Simulation summary

crystal; space group; case; functional; remark; result
monoclinic ZrO₂; -; silicon dopant on a zirconium site next to a vacancy on the oxygen sublattice, charge 0, on the O site with 3 Zr at 2.05 to 2.16 Å; DFT (r2SCAN); such values missed their lab check, which had only other elements; "initial-state Zr 3d core-level shift ΔE_B with respect to the perfect crystal for the atom at 2.4 Å from the defect centre 0.01 eV; initial-state Zr 3d core-level shift ΔE_B with respect to the perfect crystal for the atom at 3.1 Å from the defect centre 0.29 eV; initial-state Zr 3d core-level shift ΔE_B with respect to the perfect crystal for the atom at 3.8 Å from the defect centre 0.00 eV"
reaction Mo((CH₃)₃CN)2(N(CH₃)₂)2* → Mo((CH₃)₃CN)2(CH₃NCH₂)(N(CH₃)₂)* + H* on Mo(110) precovered with 9.1 CO per nm²; -; 1.75 nm² cell; harmonic transition-state theory on rev-vdW-DF2; "this method missed its lab check on clean surfaces' barriers; may be too fast, as any rise to the separated fragments isn't counted"; "log10 k_f(200 °C) in s⁻¹ 9.3; log10 k_f(300 °C) in s⁻¹ 10.1; log10 k_f(400 °C) in s⁻¹ 10.6"
gas-phase dissociative ionization InCl₂(hfac) + e⁻ → InCl₂ + hfac⁺ (rearranged) + 2 e⁻; -; hfac: hexafluoroacetylacetonato; r2SCAN-D4//ωB97X-D3(BJ); not checked against measurements; thermochemical threshold at 0 K 13.75 eV
m-HfO₂; -; calcium dopant on a hafnium site, charge -1, spin 1/2, about C1 symmetry, nucleus: O with 2 Hf at 1.96 to 2.04 Å and 1 Ca at 2.20 Å, 2.93 Å from the atom with the most spin; hybrid DFT (HSE06); this charge is never the stable one; "¹⁷O A_iso -3.66 MHz; anisotropic part b of the ¹⁷O hyperfine interaction (A∥ = a_iso + 2b) -2.99 MHz; ¹⁷O quadrupolar coupling constant C_Q 1.63 MHz; nuclear quadrupole coupling asymmetry η 0.34; net spin within the atom's Voronoi cell 0.016 electrons; spin-up minus spin-down s occupation in the atom's PAW sphere 0.001 electrons"
Si(001) with an overlayer of Si₄O₅N₂; -; "added O atom (bonded to 2 Si at 1.59 to 1.65 Å with an angle of 120°; 0.5 Å into the Si from the interface) at interstitial O (charge 0; 0.5 Å into the Si from the interface) in a stack"; r2SCAN ΔSCF on HSE06 geometries; "atoms' shifts narrowly missed their lab check; one small model of the interface; includes this model's interface dipole"; O 1s binding energy shift relative to the average inside the defect-free amorphous Si₄O₅N₂ -0.85 eV
otherwise H-terminated Ge(110); -; "reaction C2H2(g) → C2H2* (addition to dangling bonds; one C atom bonds to each site) at two top atoms that face each other across a trough (bare Ge and bare Ge), 1.36 nm² cell"; rev-vdW-DF2//r2SCAN+rVV10; not checked against measurements; "E_ads of the unreacted molecule (negative = bound) -0.31 eV; reaction energy relative to the separated reactants -2.54 eV"
indium gallium oxide (amorphous, 2 In per 1 Ga); -; In atom (bonded to 5 O at 2.04 to 2.23 Å), defect-free, quenched sample 6; DFT (r2SCAN); "such values missed their lab check, which had only other elements; a learned potential made the glass"; "quadrupole coupling constant C_Q of ¹¹⁵In 208 MHz; asymmetry parameter of the nuclear quadrupole interaction 0.58"
first saddle point on the reaction path for In–P bond rupture by HF in water-solvated In(OH)₂(H₂O)-PH₂ (cluster model for InP); -; "1 further explicit water, etchant at 1 mol/L, a path on which the metal first binds the new group; at this point: H transfer"; B3LYP-D4/C-PCM; -; "d(In–P) for the bond to the leaving group 2.542 Å; imaginary frequency magnitude 742 1/cm"
C1 N4 Si2; Aea2; tantalum interstitial; DD-RSH-CAM; "a lower state may be missing; a further charge may be stable; the carriers may be the host's own; a charge may not be stable; this method missed its lab check"; highest stable charge state 4 e
bare Al(111); -; "C atom (in C5H5; bonded to H and 2 C; one of 4 alike) of the adsorbed product of the step CoCp2 → Co(C5H5)* + C5H5*, coverage 0.91 per nm²"; r2SCAN ΔSCF on r2SCAN+rVV10 geometries; "its lab check passed, but had no case like this; the product may have lower forms"; E_B(C 1s) (E_F = 0, calibrated to one experimental line) 284.15 eV
thermal ALD of IrSi on Si-terminated IrSi(011) (b < a < c) using Ir(Me-amd)(CO)₂ followed by SiH₂I₂; -; doses: 10 Pa for 2 s then 100 Pa for 10 s, with 5 s purges, Me-amd: N,N'-dimethylacetamidinate; a mean-field microkinetic model on optB88-vdW//rev-vdW-DF2 (worse than guessing on published processes); "this model missed its lab check; growth from the precursor alone may be false; the precursor already loosens a ligand as it lands; the model has no sink for the precursor's carbon, so any that stays limits growth; some by-products' volatility is assumed; self-limited growth, off the film's composition, with solid Si3N4 favoured; growth that counts as self-limited may still rise with the dose"; "net Ir atom uptake per ALD cycle at 200 °C 2.7 atoms/nm²; net Si atom uptake per ALD cycle at 200 °C 4.5 atoms/nm²"
one Cd atom on suspended single-layer 1H-MoTe₂ with one O substituting for Te on the upper side; -; -; RPBE on r2SCAN+rVV10 geometries; the same calculation in r2SCAN+rVV10 missed its lab check; "depth of the deepest binding site below the free-atom energy (positive if bound) -0.16 eV; transition-state energy relative to the isolated atom, for passage through the sheet 3.52 eV; energy at the most stable site relative to an adatom on the pristine sheet 0.02 eV; relative energy of the pass-through transition state (zero: adatom on pristine sheet) 3.38 eV"